Task: estimate the r2SCAN+rVV10 result for orthorhombic KHgPuSe3 (Cmcm).
Answer: mean Bader charge (K) 0.83 e, mean Bader charge (Hg) 0.21 e, mean Bader charge (Pu) 1.72 e and mean Bader charge (Se) -0.92 e

Q: What does r2SCAN+rVV10 give for Y2ZnBi4 (P-4m2)?
A: The mean Bader charge (Y) is 1.64 e, the mean Bader charge (Zn) is -0.11 e and the mean Bader charge (Bi) is -0.79 e.

Q: What does r2SCAN+rVV10 give for monoclinic C10H8Cl2I2N2Pt (C2/c)?
A: The mean Bader charge (N) is -1.26 e, the mean Bader charge (H) is 0.11 e, the mean Bader charge (Pt) is 0.72 e, the mean Bader charge (C) is 0.16 e, the mean Bader charge (I) is 0.19 e and the mean Bader charge (Cl) is -0.53 e.

Q: What does r²SCAN give for monoclinic V8Cr2Mn (C2/m)?
A: The mean Bader charge (V) is 0.27 e, the mean Bader charge (Cr) is -0.51 e and the mean Bader charge (Mn) is -1.16 e.